First-principles data

crystal, space group, system, theory, remark, result
gas-phase reaction TaF5 + H2S → TaF4(SH) + HF, -, -, ωB97M-V//PBE0-D3(BJ), not checked against measurements; the saddle lies below the separated products; the barrier from the reactants' complex may be much higher, "activation enthalpy at 298 K (one step, from separated reactants) 36.0 kJ/mol; Gibbs energy of activation at 298 K and 1 bar (one step, from separated reactants) 80 kJ/mol; Gibbs energy of activation at 500 K and 1 bar (one step, from separated reactants) 109 kJ/mol; Gibbs energy of activation at 700 K and 1 bar (one step, from separated reactants) 138 kJ/mol"
zincblende aluminum monophosphide, "F-43m, no. 216", interstitial Zn (Zn_i), DFT-r2SCAN, a lower state may be missing, unpaired electrons (charge +2) 0.0; unpaired electrons (charge +1) 1; unpaired electrons (charge 0) 0.0
H2_ads + Cl_ads -> HCl_ads + H_ads on RhAl(110) (mixed Al/Rh-terminated), -, -, r2SCAN+rVV10//rev-vdW-DF2, not checked against measurements, reaction energy (each species adsorbed separately) 1.28 eV
α-cristobalite SiO2(101) with 4.9 single silanols per nm², -, "etch step (*O)3HfF + HF(g) + H2O(g) → (*O)2HfF2···*OH + H2O(g) (HF adding across the Hf-O back bond, with H2O as the proton's relay; Hf in place of the reacting Si atom), 1.63 nm² cell", HSE06-D3(BJ)//r2SCAN+rVV10 with a ωB97M-V cluster correction, not checked against measurements, "reaction energy (from the separated reactants to the separated products) -0.98 eV; reaction energy (from the separated reactants to the adsorbed products, before desorption) -1.78 eV"
H atom elimination from H2NCH2CH2NH2 upon gas-phase electron capture to leave the NH2CH2CH2NH⁻ anion, -, parent molecule: ethylenediamine, ωB97M-V//ωB97X-D3(BJ), not checked against measurements, thermochemical threshold energy at 0 K 3.39 eV
"SiBCN glass (H atomic fraction 8%, model stoichiometry Si28B24N54C8H10)", -, "reaction B-N + HF → B-F + H-N of one molecule with one B-N bond, at one 1.51 Å bond picked as typical, with the attacked B bonded to 2 N and 1 C, and the leaving N to 1 B and 2 Si at angles of 124° and 140° to the bond, with the molecule beside it, before it reacts", r2SCAN+rVV10, the glass is a bond-switching model, Bader charge of the attacked B 2.19 e; Bader charge of the leaving N -2.26 e; Bader charge of the molecule's F -0.80 e; Bader charge of the transferred H 0.74 e
non-crystalline Si3N4 with 4.3 surface NH2 and 4.3 surface NH per square nanometer, -, "reaction [C2H4S2]H* + HfCl4 → [C2H4S2]HfCl3* + HCl at a full inhibitor layer of 1,2-ethanedithiol (bound by ethanedithiol + NH2* → C2H5S2* + NH3; 3.4 per nm²), less one molecule per cell,, 1.16 nm² cell, gas at 10 Pa", transition-state theory on rev-vdW-DF2//r2SCAN+rVV10, not checked against measurements; a lower path may exist; its edge-sharing tetrahedra may be unusually reactive; one patch of a glass that a learned potential made; the reference layer relaxed to a lower form; the slab has a lower form; with estimated vibrations, Arrhenius activation energy of the reaction from the adsorbed state (250 °C) 1.30 eV; log10 of the rate constant of the reaction from the adsorbed state in s⁻¹ (250 °C) 0.6; log10 of the reverse rate constant in s⁻¹ (250 °C) 10.1; log10 of the reaction probability per collision (250 °C) -7.6
the aqueous equilibrium [Ce(C2O4)(H2O)6]⁺ ⇌ [Ce(C2O4)(OH)(H2O)4] + H2O + H⁺, -, "ligand, in any protonation state: oxalate", LC-ωPBE-D3(BJ)/SMD//B3LYP-D4 with no outer waters and a literature proton hydration energy, the same calculation in ωB97M-V/SMD missed its lab check; the method's mean absolute error on like measurements is 4.1 log units; a structure keeps a stray imaginary mode, pKa at 25 °C 10.5
otherwise H-covered 4H-SiC(11-20), -, "reaction PH3(g) → PH2* + H* (dissociative adsorption; PH2 goes to the Si atom and H to the C atom) at two bonded surface atoms (bare Si and bare C), 1.07 nm² cell", r2SCAN+rVV10, -, P-Si distance at the transition state (a bond that the reaction forms) 2.33 Å; H-C distance at the transition state (a bond that the reaction forms) 1.85 Å; P-H distance at the transition state (a bond that the reaction breaks) 1.55 Å; lower bound on the transition state's imaginary frequency 999 cm-1
alpha-Al2O3, R-3c, "interstitial Mg, charge +2, no free-carrier scattering, averaged over directions", r2SCAN + T-matrix and Boltzmann transport, this method missed its lab check on dopants that give free carriers; the defect's scattering is probably a little low, threshold defect concentration (lowering the lattice thermal conductivity at 300 K by 10%) 4.5e+19 cm⁻³; threshold defect concentration (lowering the lattice thermal conductivity at 300 K by 50%) 8.9e+20 cm⁻³
the aqueous equilibrium [Ru(NH3)2(H2O)4]³⁺ + NH3 ⇌ [Ru(NH3)3(H2O)3]³⁺ + H2O, -, -, PBE0-D3(BJ)/SMD//B3LYP-D4 with no outer waters, the same calculation in ωB97M-V/SMD missed its lab check; the method's mean absolute error on like measurements is 8.8 log units, log10 of the binding constant at 25 °C 10.9
rutile SnO2, P42/mnm, "As on Sn's site, charge +1, no free-carrier scattering, 1e20 defects/cm³, averaged over directions", HSE06 (partly with r2SCAN force constants) + T-matrix and Boltzmann transport, the same calculation in r2SCAN missed its lab check on dopants that give free carriers; the defect's scattering is probably a little low, lattice thermal conductivity at 300 K (with only the defect's force-constant change) 42.1 W/(m K)
"amorphous mixed oxide of indium, gallium and zinc in the atomic proportions 3:1:2", -, "O atom (neighbours Ga at 1.90 Å (which has 4 O), Zn at 1.98 Å (4 O), In at 2.13 Å (5 O); 1.72 Å from the defect) at an O vacancy (charge +2; the missing O was bonded to 3 In and 1 Ga; nearest metals Ga at 2.2 Å, In at 2.3 Å, In at 2.4 Å, In at 2.5 Å and Zn at 3.2 Å)", HSE06 ΔSCF on r2SCAN geometries, "not checked against measurements; a learned potential made the glass; without the cell's charged background, about 0.2 eV higher per unit of positive charge", core-level O 1s binding-energy shift (relative to its element's mean in the defect-free film) 1.04 eV
free-standing wurtzite (P6_3mc) ZnO(11-20) slab with 10 cation layers, -, with 1 NH3 taken up on each face per 29 Å² cell, r2SCAN+rVV10, not checked against measurements, "mean bond length in cation layer 1 (counted from the surface, mean of both faces) 1.942 Å; mean bond length in cation layer 2 (counted from the surface, mean of both faces) 1.972 Å; mean bond length in cation layer 3 (counted from the surface, mean of both faces) 1.971 Å; mean bond length in cation layer 4 (counted from the surface, mean of both faces) 1.969 Å; mean bond length in cation layer 5 (counted from the surface, mean of both faces) 1.969 Å"
pristine Mo(110), -, "reaction aniline → NHPh* + H* (by N-H scission), 1.12 nm² cell", r2SCAN+rVV10, -, Bader charge of the reacting Mo atom at the transition state 0.26 e; Bader charge of the reacting N atom at the transition state -1.17 e; Bader charge of the reacting H atom at the transition state -0.01 e
monoclinic diarsenic triselenide, "P21/c, no. 14", "F dopant on a Se site (F_Se), on the 4e site with 2 As neighbours at a mean 2.41 Å", r2SCAN+rVV10, -, Bader charge of the F atom (defect charge +1) -0.70 e; Bader charge of the F atom (defect charge 0) -0.71 e; Bader charge of the F atom (defect charge -1) -0.72 e
β-gallium sesquioxide, "C2/m, no. 12", "Ga self-interstitial (Ga_i), charge +2, spin 1/2, about Cs symmetry, nucleus: Ga with 4 O at 1.86 to 2.00 Å and 1 Ga at 2.49 Å, part of the defect, 2.49 Å from the atom with the most spin", DFT-HSE06, this charge is never the stable one; the isotropic part lacks core polarization, principal ⁶⁹Ga hyperfine value (smallest in size) 871 MHz; principal ⁶⁹Ga hyperfine value (middle in size) 878 MHz; principal ⁶⁹Ga hyperfine value (largest in size) 1016 MHz
h-BN, P63/mmc, W on B's site, r2SCAN+rVV10, -, "distance from the W atom to its nearest neighbour, N (charge +2) 1.86 Å; displacement of the W atom from the lattice site (charge +2) 1.14 Å; distance from the W atom to its nearest neighbour, N (charge +1) 1.91 Å; displacement of the W atom from the lattice site (charge +1) 1.25 Å; distance from the W atom to its nearest neighbour, N (charge 0) 1.93 Å; displacement of the W atom from the lattice site (charge 0) 1.37 Å"
"amorphous mixed oxide of indium, gallium and zinc in the atomic proportions 1:1:2", -, "O atom (neighbours Zn at 1.81 Å (which has 3 O), Zn at 1.97 Å (4 O), In at 2.08 Å (4 O); 3.97 Å from the defect) at an O vacancy holding one H (charge 0; as H on metal; the missing O was bonded to 3 In and 1 Zn; nearest metals Zn at 1.9 Å, In at 2.2 Å, In at 2.8 Å, In at 3.4 Å and Zn at 3.8 Å)", HSE06 on r2SCAN geometries, not checked against measurements; a learned potential made the glass; this form is never the stable one in HSE06, isotropic ¹⁷O hyperfine coupling -50.6 MHz; principal ¹⁷O hyperfine value (smallest in size) -28.2 MHz; principal ¹⁷O hyperfine value (middle in size) -28.8 MHz; principal ¹⁷O hyperfine value (largest in size) -94.8 MHz
SiF3N(CH3)2 adsorbed on Mo/Si-terminated tetragonal MoSi2(110), -, -, r2SCAN+rVV10//rev-vdW-DF2, the same calculation in rev-vdW-DF2 missed its lab check, "adsorption energy (negative if bound) -0.85 eV; formation energy (against CH4(g), NH3(g), SiH4(g), HF(g) and H2(g)) -3.50 eV"
amorphous In-Ga-Zn oxide (In:Ga:Zn = 1:4:1), -, "Ga atom (neighbours O at 1.81, 1.88, 1.93 and 1.95 Å; H at 2.13 Å; nearest metal Ga at 2.86 Å; 2.13 Å from the defect) at interstitial H (charge 0; as H on metal; nearest metals Zn at 1.7 Å, Ga at 2.1 Å, Ga at 2.6 Å, Ga at 2.7 Å and Ga at 3.1 Å)", DFT-r2SCAN, a learned potential made the glass; this method's Ga and In couplings were 30 to 70% too small in two measured radicals; the isotropic part lacks core polarization; this form is never the stable one in HSE06, isotropic ⁶⁹Ga hyperfine coupling -92.0 MHz; principal ⁶⁹Ga hyperfine value (smallest in size) -87.0 MHz; principal ⁶⁹Ga hyperfine value (middle in size) -93.0 MHz; principal ⁶⁹Ga hyperfine value (largest in size) -95.0 MHz
gas-phase dissociative electron attachment e⁻ + Si(OH)(OEt) → Si(OH)⁻ + OEt, -, -, r2SCAN-D4//ωB97X-D3(BJ), not checked against measurements; a structure keeps a stray imaginary mode, thermochemical threshold energy at 0 K 3.96 eV
organosilicate glass (SiCOH) with CH2 as a quarter of its bridges (modelled as Si32C16O48H32), -, "one CO2 molecule, at one cell's bottleneck, in a ring of 9 Si, 1 C and 8 O atoms, centred 2.24 Å from the nearest atom of the undisturbed glass, closest contact O to H 2.08 Å", transition-state theory on r2SCAN+rVV10, not checked against measurements; the glass is a bond-switching model; may hold only below about 10^4 Pa; a lower path may be missing; uncertain by an order of magnitude or more; a real film may be far more permeable, "log10 of the permeability in mol/(m s Pa) (that cell's, dilute gas, 25 °C) -30.6"
reaction cyclo[CH(SiH)CHCHCHCH]* → cyclo[CH(Si)CHCHCHCH]* + H* on Si-terminated ZrSi2(021) (axes c < a < b), -, -, optB88-vdW//rev-vdW-DF2, not checked against measurements, reaction energy (each species adsorbed separately) -0.47 eV
F_O in amorphous In-Ga-Zn-O (In:Ga:Zn = 1:3:2), -, "at an O site originally bonded to Ga at 1.87 Å, Ga at 1.87 Å, Ga at 1.88 Å", DD-PBE0, a learned potential made the glass; not checked against measurements; one site in one model, "reaction energy of filling the O vacancy (negative if favourable) (from ½F2, charge 0 when empty and +1 when filled, Fermi level at the conduction band minimum) -3.63 eV; reaction energy of filling the O vacancy (negative if favourable) (from ½F2, charge +2 when empty and +1 when filled, Fermi level at the conduction band minimum) -5.73 eV"
Si_Al at the 180° domain wall parallel to (10-10) in hexagonal wurtzite AlN, -, "the zigzag inversion boundary IDB*, charge +1, one defect per 93 Å² of wall, wall moving held flat", r2SCAN on r2SCAN+rVV10 geometries, not checked against measurements, barrier for the same area of wall without the defect 3.110 eV
gas-phase reaction IrO2 → Ir + O2, -, -, r2SCAN+rVV10//PBE0-D3(BJ), not checked against measurements; spin-orbit coupling is treated only roughly, reaction enthalpy at 298 K 478.6 kJ/mol
"one H2O molecule on free-standing monolayer 1H-WSe2 with two Se vacancies, one in each face and as close as they can be", -, in its physisorption well, HSE06-D3(BJ) on r2SCAN+rVV10 geometries, the molecule can also react with the sheet, theoretical gap between the filled and empty levels at Γ (in a periodic sheet of 79 atoms) 1.66 eV
"amorphous mixed oxide of indium, gallium and zinc in the atomic proportions 2:1:1", -, nearest metal to an H on metal at an O vacancy holding one H (charge -1; with two electrons trapped on metals), DFT-r2SCAN, such values missed their lab check; a learned potential made the glass; most sites may ionize in a larger cell; some sites include a lasting rearrangement of the glass; most sites are probably less stable than at charge +1, size of the quadrupole coupling C_Q of ⁶⁷Zn (mean over 6 sites where that is Zn) 16.5 MHz; size of the quadrupole coupling C_Q of ⁶⁷Zn (lowest of 6 sites where that is Zn) 6.4 MHz; size of the quadrupole coupling C_Q of ⁶⁷Zn (highest of 6 sites where that is Zn) 24.7 MHz; scatter (1σ) of the size of the quadrupole coupling C_Q of ⁶⁷Zn (over 6 sites where that is Zn) 6.2 MHz
antipolar Pbca-ZrO2 with 6.25% of the host cations replaced by yttrium and 1.56% of the oxygen sites left vacant to compensate, -, "clamped to the polar phase's (111) plane at -3% biaxial strain, in its own lowest orientation, one quasi-random Zr30Y2O63 cell", r2SCAN+rVV10, not checked against measurements, shortest edge of the pseudocubic cell 4.998 Å; middle edge of the pseudocubic cell 5.059 Å; longest edge of the pseudocubic cell 5.213 Å
pre-reaction complex of the gas-phase protolysis MoCl4 + CH3CH(CH3)OH → Mo(CH3CH(CH3)O)Cl3 + HCl, -, triplet, ωB97X-D3(BJ), -, H-Cl distance (bond that the reaction forms) 2.68 Å; H-Cl Mayer bond order (bond that the reaction forms) 0.00
reaction ScBr* → Sc* + Br* on Al/Sc-terminated Al3Sc(111) precovered with 12.1 N per nm², -, 1.16 nm² cell, rev-vdW-DF2, "this method missed its lab check on clean surfaces' barriers; the surface itself rearranges; the layer rearranges into a higher form than its reference, and a lower one may exist; the layer has a lower arrangement that the search missed; the barrier may be too high, as the path starts above the reactants' lowest state; the saddle has no imaginary mode on a rigid slab; may include a further rebuilding of the surface", activation barrier from the adsorbed reactant 0.92 eV